Task: estimate the HISS result for oxygen at an interstitial site next to hafnium replacing silicon in beta-Si3N4 (space group No. 176) (net spin 0 μB at charge 0 and 1 μB at charge -1) (remark: a lower electronic state was found; one charge is never the lowest (negative U); such values missed their lab check).
Answer: Eem^vert (e⁻ capture, initial q = 0) 0.42 eV, vertical defect-to-conduction-band transition energy, initial charge -1 6.55 eV, classical (Franck-Condon) emission energy for radiative hole capture at charge -1 0.08 eV and vertical photoionization energy for hole emission from charge state 0 6.20 eV

Q: What does hybrid DFT (HSE06) give for nitrogen at an interstitial site next to substitutional arsenic in diamond cubic Si (net spin 1 μB at charge +1 and 0 μB at charge 0) (remark: one charge is never the lowest (negative U); such energies were too low in their lab check)?
A: The Eem^vert (e⁻ capture, initial q = +1) is 0.60 eV and the vertical photoionization energy for hole emission from charge state +1 is 0.55 eV.